With r²SCAN+rVV10 + harmonic transition-state theory on rescaled rev-vdW-DF2 geometries and vibrations, we obtain for outward carbon transport at the TiSi2(111) surface (C54 phase, Si termination) (axes a < b < c, 1.5 C atoms/nm², from its most stable site 2.15 to 4.3 Å deep to that up to 2.15 Å deep) (remark: not checked against measurements; the clean surface is partly reconstructed) a base-10 logarithm of the rate constant in s⁻¹ at 200 °C of 7.1, a base-10 logarithm of the rate constant in s⁻¹ at 300 °C of 8.1 and a base-10 logarithm of the rate constant in s⁻¹ at 400 °C of 8.8.

Calculations on the reaction In-O + H2O → In-OH + H-O of one molecule with one In-O bond in vitreous InGaZnO4 (at one 2.27 Å bond picked as typical, with the attacked In bonded to 6 O, and the leaving O to 2 Ga, 1 Zn and 1 In at angles of 95°, 96° and 96° to the bond) with transition-state theory on r²SCAN+rVV10 (remark: not checked against measurements; a learned potential made the glass; other bonds change too; may be several orders of magnitude too high; the search is unsure in glasses with a metal; includes the molecule's move from another atom, where it may react more easily; the attacked bond doesn't fully break; a higher saddle may lie on the way; no tunnelling or back reaction) yield an intrinsic rate constant at 25 °C with the molecule in place at the bond (log10 of the value in s⁻¹) of -2.5.

Calculations on N migration at Ir(111) (toward the bulk) (most weakly bound atom of a 10.3 atoms/nm² N adlayer (6 per cell), the rest remaining adsorbed, from its most stable subsurface site within 2.15 Å of the surface to its most stable site at a depth of 2.15–4.3 Å) with r²SCAN+rVV10 + harmonic transition-state theory on rescaled rev-vdW-DF2 geometries and vibrations (remark: not checked against measurements) yield a base-10 logarithm of the rate constant in s⁻¹ at 200 °C of -10.6, a base-10 logarithm of the rate constant in s⁻¹ at 300 °C of -6.5 and a base-10 logarithm of the rate constant in s⁻¹ at 400 °C of -3.5.

With rev-vdW-DF2 + harmonic transition-state theory, we obtain for N migration at Ru(0001) (toward the bulk) (most weakly bound atom of a 5.2 atoms/nm² N adlayer (3 per cell), the rest remaining adsorbed, from its most stable subsurface site within 2.15 Å of the surface to its most stable site at a depth of 2.15–4.3 Å) (remark: not checked against measurements) a base-10 logarithm of the rate constant in s⁻¹ at 200 °C of -5.3, a base-10 logarithm of the rate constant in s⁻¹ at 300 °C of -2.1 and a base-10 logarithm of the rate constant in s⁻¹ at 400 °C of 0.2.